rVV10 gives ordered ReS0.75Se1.25 [P3m1, #156] (cell parameters taken from W4S3Se5) a DOS near EF (about ±0.4 eV) of 0.965 states/eV per atom, a spin polarization around the Fermi energy of 1.16 % and a maximum local spin moment of 0.110 μB.